First-principles data

## diamond(100)-(2×1), with one H on each dimer atom, after replacing 4.0 H per nm² by Cl, removal of one surface atom as CCl2(g), 1.01 nm² cell
rev-vdW-DF2//r2SCAN+rVV10 results
remark: not checked against measurements; an upper bound
lowest-energy removal cost among the sites examined, any ligands taken off the surface: 9.31 eV

## initially bare 4H-SiC(11-20) after adsorption of 22.4 F per nm², removal of one surface atom as SiF3(g), 1.07 nm² cell
rev-vdW-DF2//r2SCAN+rVV10 results
remark: not checked against measurements; a rebuilt layer, which a real surface needn't reach; an upper bound
lowest-energy removal cost among the sites examined, any ligands taken off the surface: 3.35 eV

## 9.8 Br atoms nm⁻² on initially bare Si<sub>0.5</sub>Ge<sub>0.5</sub>(100) with p(2×2) buckled dimers, removal of one surface atom as SiBr3(g), 1.23 nm² cell
HSE06//r2SCAN+rVV10 results
remark: not checked against measurements; a rebuilt layer, which a real surface needn't reach; an upper bound; one random arrangement of the alloy
lowest-energy removal cost among the sites examined, any ligands taken off the surface: 2.11 eV

## InP(110) slab, initially bare, with F surface coverage of 2.7 atoms per square nanometre, removal of one surface atom as PF3(g), 1.47 nm² cell
RPBE//r2SCAN+rVV10 results
remark: not checked against measurements; a rebuilt layer, which a real surface needn't reach; an upper bound
lowest-energy removal cost among the sites examined, any ligands taken off the surface: 0.72 eV

## initially bare Si(111), with adatoms and rest atoms (2×2), after adsorbing 11.7 Br per nm², removal of one surface atom as SiBr2(g), 1.53 nm² cell
HSE06//r2SCAN+rVV10 results
remark: not checked against measurements; a rebuilt layer, which a real surface needn't reach; an upper bound; this coverage is unstable against its neighbours, or a lower structure was missed
lowest-energy removal cost among the sites examined, any ligands taken off the surface: 0.54 eV

## initially bare Mo(211), after adsorbing 8.3 Br per nm², removal of one surface atom as Mo(g), 0.97 nm² cell
rev-vdW-DF2//r2SCAN+rVV10 results
remark: not checked against measurements; an upper bound
lowest-energy removal cost among the sites examined, any ligands taken off the surface: 7.62 eV

## cubic-phase TaN (100) surface, bare before adsorption, with 10.4 × 10¹⁴ O atoms/cm² adsorbed, removal of one surface atom as Ta(g), 0.77 nm² cell
RPBE//r2SCAN+rVV10 results
remark: not checked against measurements; a lower structure may exist; a rebuilt layer, which a real surface needn't reach; an upper bound; r2SCAN+rVV10's magnetism here may be an artefact; the slab may be too thin; the starting surface has a lower form
lowest-energy removal cost among the sites examined, any ligands taken off the surface: 8.79 eV

## Ge(100)-p(2×2) + 7.8 Cl/nm², adsorbed on the bare buckled-dimer surface, removal of one surface atom as GeCl4(g), 1.28 nm² cell
HSE06//r2SCAN+rVV10 results
remark: not checked against measurements; a rebuilt layer, which a real surface needn't reach; an upper bound
lowest-energy removal cost among the sites examined, any ligands taken off the surface: 1.25 eV

## rearranged m-ZrO<sub>2</sub>(001) slab with HBr adsorbed on the bare surface at an areal density of 8.4 nm⁻², removal of one surface atom as H2O(g), 1.07 nm² cell
r2SCAN+rVV10 results
remark: not checked against measurements; a rebuilt layer, which a real surface needn't reach; an upper bound
lowest-energy removal cost among the sites examined, any ligands taken off the surface: 1.07 eV

## TiO<sub>2</sub>-ended tetragonal SrTiO<sub>3</sub>(001) after HF adsorption at 14.9 per nm² on the bare surface, removal of one surface atom as SrF2(g), 1.21 nm² cell
r2SCAN+rVV10 results
remark: not checked against measurements; a rebuilt layer, which a real surface needn't reach; an upper bound
lowest-energy removal cost among the sites examined, any ligands taken off the surface: 4.99 eV

## initially bare Ru(10-10), after adsorbing 4.4 H per nm², removal of one surface atom as Ru(g), 0.92 nm² cell
RPBE//r2SCAN+rVV10 results
remark: not checked against measurements; an upper bound; its electronic state is in doubt; r2SCAN+rVV10's magnetism here may be an artefact
lowest-energy removal cost among the sites examined, any ligands taken off the surface: 6.95 eV

## NH<sub>2</sub>/NH<sub>3</sub>-terminated GaN(0001) (3:1, one ligand on every top Ga) after HF adsorption at 1.0 nm⁻², removal of one surface atom as NH3(g), 1.05 nm² cell
rev-vdW-DF2//r2SCAN+rVV10 results
remark: not checked against measurements; an upper bound; the polar slab has an unscreened field
lowest-energy removal cost among the sites examined, any ligands taken off the surface: 0.30 eV

## restructured amorphous SiO<sub>2</sub> surface bearing free OH groups following uptake of 4.1 HCl per nm², removal of one surface atom as H2O(g), 1.45 nm² cell
RPBE//r2SCAN+rVV10 results
remark: not checked against measurements; a rebuilt layer, which a real surface needn't reach; an upper bound; one patch of a glass that a learned potential made
lowest-energy removal cost among the sites examined, any ligands taken off the surface: 0.15 eV